Simulation summary

Task: estimate the DD-RSH-CAM result for O vacancy in YSc3O6 (Ia-3) (remark: further charges may be stable).
Answer: trap level Et − Ev (+/2+) 4.19 eV, trap depth Ec − Et (+/2+) 2.88 eV, trap level Et − Ev (0/+) 5.06 eV and donor ionization energy (0/+) 2.00 eV

Q: What does DD-RSH-CAM give for an O substitutional on S in MgS (F-43m, cubic)?
A: The trap level Et − Ev (+/2+) is 0.48 eV, the trap depth Ec − Et (+/2+) is 5.12 eV, the trap level Et − Ev (0/+) is 0.56 eV, the donor ionization energy (0/+) is 5.05 eV, the acceptor ionization energy (−/0) is 5.56 eV and the trap depth Ec − Et (−/0) is 0.04 eV.